Computed values

At the r²SCAN level, the (01-11) surface of Zr2ON2 in P-3m1 shows a surface formation energy of 1.0 J/m^2.

According to r²SCAN, the (30-31) surface plane of AlPd₄Ca in #191 has a surface formation energy of 1.4 J/m^2.

According to LDA, the (110) surface of TiAl2Ge in I4/mmm has a surface formation energy of 1.5 J/m^2.

According to r²SCAN, the (01-11) surface plane of Ir₂NiO₆ in #150 has a surface formation energy of 1.8 J/m^2.

At the r²SCAN level, the (001) surface plane of Sn₆Sb₄OTe in #8 shows a surface formation energy of 0.3 J/m^2.

At the r²SCAN+rVV10 level, the (100) surface plane of PaO₄B in #2 shows a surface formation energy of 0.3 J/m^2.

According to r²SCAN, the (102) surface of SrLaZnTaO6 in P21 has a surface formation energy of 1.3 J/m^2.

At the r²SCAN level, the (001) surface plane of TaMnMg₄N₆ in #8 shows a surface formation energy of 1.6 J/m^2.